Simulation summary

In on Si's site next to interstitial C in diamond cubic Si [Fd-3m] (in its lowest form at each charge) was studied in HSE06, where its lowest principal elastic dipole moment at charge -1 and E_F = E_v (positive sign: defect expands the lattice) equals -0.7 eV, its middle eigenvalue of the elastic dipole tensor, charge state -1, E_F at the valence band maximum (positive for lattice expansion) equals 11.4 eV and its maximum principal elastic dipole, charge -1, E_F − E_VBM = 0 (positive for expansion) equals 22.6 eV.

As on Si's site next to a vacancy of Si in 4H-SiC [P63mc] (in the lowest form on its migration path) was studied in r2SCAN (remark: a rival form or path lies close; the supercell may bias an open shell's anisotropy; not checked against measurements), where its lowest principal elastic dipole moment at charge -2 and E_F = E_v (positive sign: defect expands the lattice) equals 2.5 eV, its middle eigenvalue of the elastic dipole tensor, charge state -2, E_F at the valence band maximum (positive for lattice expansion) equals 7.1 eV and its maximum principal elastic dipole, charge -2, E_F − E_VBM = 0 (positive for expansion) equals 14.4 eV.

The vacancy–C complex (V_O–C_O) in polar orthorhombic hafnia [Pca21, No. 29] (at the lowest point of the migration energy curve) was studied in HSE06 (remark: a rival form or path lies close; not checked against measurements), where its lowest principal elastic dipole moment at charge 0 (positive sign: defect expands the lattice) equals -5.4 eV, its middle principal value of the elastic dipole tensor P_ij at q = 0 (positive = expands the crystal) equals 8.7 eV and its maximum eigenvalue of the elastic dipole tensor P_ij for q = 0 (positive = expansive) equals 14.3 eV.

An Ag-on-Zr substitution (Ag_Zr) in m-zirconium dioxide (lowest-energy configuration for each charge state) was studied in DD-r2SCAN (remark: not checked against measurements), where its lowest principal elastic dipole moment at charge -3 and E_F = E_v (positive sign: defect expands the lattice) equals 7.5 eV, its middle eigenvalue of the elastic dipole tensor, charge state -3, E_F at the valence band maximum (positive for lattice expansion) equals 14.9 eV and its maximum principal elastic dipole, charge -3, E_F − E_VBM = 0 (positive for expansion) equals 24.0 eV.